Calculated properties

According to harmonic transition-state theory on r2SCAN+rVV10//rev-vdW-DF2, the bond-breaking step that turns adsorbed CH₄ into adsorbed CH₃ plus hydrogen adatom on Co/Si-terminated CoSi₂(110) (remark: the same calculation in rev-vdW-DF2 missed its lab check on barriers) has a log10 of the forward rate constant in s⁻¹ (200 °C) of 1.2, a log10 of the forward rate constant in s⁻¹ (300 °C) of 2.7, a log10 of the forward rate constant in s⁻¹ (400 °C) of 3.8, a log10 of the backward rate constant in s⁻¹ (300 °C, per site at unit coverages) of 4.2 and a log10 of the reaction probability per collision from the gas (300 °C) of -8.2. According to r2SCAN on r2SCAN+rVV10 geometries, a Cl atom (in Cl2MoO; bonded to Mo) of reacted MoOCl4 (split into Cl2MoO (on Co) and 2 × Cl (on Co)) on bare (0001)-oriented cobalt surface (adsorption density 1.19 nm⁻²) (remark: other products may be lower) has a Bader charge of Cl (ground state) of -0.51 e, a Bader charge of Cl (with the core hole, counting its charge) of 0.02 e and an adsorbate's gain of Bader electrons with the core hole (which overstates the charge transfer) of 0.85. At the transition-state theory on r2SCAN+rVV10 level, the reaction SiH3(NiPr2) → SiH2(NiPr2)* + H* (SiH3(NiPr2) = (diisopropylamino)silane) at a full inhibitor layer of aniline (bound by aniline → C6H6N* + ½ H2; 1.9 per nm²), less one molecule per cell, on Ru (0001), bare (cell footprint 1.57 nm², gas pressure set to 10 Pa) (remark: not checked against measurements; an upper limit; other bonds change too; with estimated vibrations) shows a log10 of the net rate per site in s⁻¹, ignoring competing reactions (150 °C) of 4.3, a log10 of the net rate per site in s⁻¹, ignoring competing reactions (250 °C) of 4.3 and a log10 of the net rate per site in s⁻¹, ignoring competing reactions (350 °C) of 4.3. At the DFT-PBEsol level, rutile-structured TiO₂ with 2 erbium substituted for titanium and 1 missing oxygen atom per 12 formula units (zero-stress geometry in Pm, lowest-energy atomic arrangement found, directions of the perfect rutile cell, taking a ≤ b) (remark: not checked against measurements; the rutile cell can't hold a distortion that may lower it; functionals disagree on whether it's polar; its symmetry isn't settled; undoped rutile TiO2 comes out much too soft; includes local shifts around the defects) shows a mean polar displacement of Ti along a of 0.044 Å, a mean polar displacement of Ti along b of 0.044 Å and a mean polar displacement of Ti along c of 0.023 Å. According to r2SCAN+rVV10 on rev-vdW-DF2 geometries, an ordered monolayer of the alkene C14H28 (Si-H* + R-CH=CH2 → Si-CH2CH2R*, R = dodecyl) on Si(100)-(2×1), with one H on each dimer atom (3.38 molecules per nm², 2 per cell) (remark: not checked against measurements) has a reaction energy per molecule (from the uncoated surface and the gas, negative if favourable) of -2.49 eV. At the harmonic transition-state theory on RPBE//rev-vdW-DF2 level, the elementary step CH₃CH₂CH₃* + * → CH₃CH₂CH₂* + H* on Al₃Ti(110) with Al termination (remark: the reactant is unbound in this method, so this means little) shows a log10 of the forward rate constant in s⁻¹ (200 °C) of -6.8, a log10 of the forward rate constant in s⁻¹ (300 °C) of -3.6 and a log10 of the forward rate constant in s⁻¹ (400 °C) of -1.3. According to ωB97M(2)//PBE0-D3(BJ), the gas-phase reaction BMe3 + H2O → BMe2(OH) + CH4 has a reaction enthalpy at 298 K of -136.9 kJ/mol. At the rev-vdW-DF2 level, the band of the torsion of OH bonded to Si (mixed with the bend of OH bonded to Hf and Si; one mode per cell) at the reacting site before the step O-H* + (O)2HfCl2* → (O)3HfCl* + HCl (earlier: HfCl4 binds at O-H and loses Cl as HCl, then the grafted group loses Cl as HCl to another O-H) on SiO₂ (amorphous, surface OH: 4.1 nm⁻²) (lateral cell size 1.5 nm²) (remark: such values missed their lab check in r2SCAN+rVV10; one small patch, and a learned potential made the glass) shows a harmonic wavenumber of 477 cm-1. According to r2SCAN-D4/SMD//B3LYP-D4, NH₃-mediated Ti–O bond hydrolysis in Ti(OH)₃–OTi(OH)₃ (TiO₂ cluster model) in water (1 M etchant, +3 explicit H2O, hydrolytic cleavage) (remark: this method missed its lab check; includes the metal's uptake of water; the metal may hold too few waters; forms with a further bridge, which can be much lower, were left out) has a Gibbs energy of the reactant complex relative to the separated reactants (25 °C) of -18.1 kJ/mol, a Gibbs energy of the transition state relative to the separated reactants (Ti-O breaks, 25 °C) of 22.8 kJ/mol and a Gibbs energy of the product complex relative to the separated reactants (25 °C) of 2.0 kJ/mol. According to r2SCAN+rVV10, a lone Fe atom on free-standing graphene with a triangular tetravacancy (central C and its three neighbours missing) singly H-terminated at its 6 rim sites (adatom at its binding site) has a Bader charge of Fe of 0.78 e and a shortest Fe-C distance of 2.00 Å. According to HSE06 + Boltzmann transport with a constant relaxation time, LaOs2 (P63/mmc) (r2SCAN structure) (remark: the same calculation in r2SCAN missed its lab check on Hall coefficients for a constant mean free path; a component's sign depends on the scattering that is assumed) has an ordinary weak-field Hall coefficient at 295 K (negative if electron-like) (field along a) of 1.19 ×10⁻¹⁰ m³/C, an ordinary weak-field Hall coefficient at 295 K (negative if electron-like) (field along c) of -3.57 ×10⁻¹⁰ m³/C and an ordinary weak-field Hall coefficient at 295 K (negative if electron-like) (averaged over directions) of -0.399 ×10⁻¹⁰ m³/C. According to r2SCAN + Boltzmann transport with electron-phonon scattering, B2 OsZr (remark: this method missed its lab check) has a phonon-limited resistivity at 295 K of 4.04 μΩ cm and an electron mean free path at 295 K, as ρλ over the phonon-limited resistivity of 48.9 nm. According to ωB97M-V//ωB97X-D3(BJ), SF₂⁺ formation from gas-phase SF₃ (e⁻ + SF₃ → SF₂⁺ + F + 2e⁻) (remark: not checked against measurements) has a thermochemical threshold energy at 0 K of 12.44 eV. At the r2SCAN+rVV10 level, pseudomorphic Ni on Al(110) shows a biaxial misfit strain (positive if stretched) (against its own fcc (110)) of 15.1 %. According to rev-vdW-DF2, H₂O on the Mo/Si-terminated (110) surface of tetragonal MoSi₂ has a shortest bond from adsorbate O to surface Mo of 2.35 Å and a O-H bond length within the adsorbate of 0.98 Å. At the rev-vdW-DF2 level, SiFCH₃* dissociation to SiCH₃* + F* on Si-terminated PtSi(011) (cell axes ordered b < a < c) shows a Si-F distance in the transition state (breaking bond) of 2.22 Å, a magnitude of the transition state's imaginary frequency (rigid slab) of 98 cm-1, a net Bader charge on the adsorbate in the transition state of 0.32 e and a zero-point correction to the forward barrier of -0.02 eV.